1. Na2Li2OSe (R3m): HSE06@PBE computed E_g^dir 2.588 eV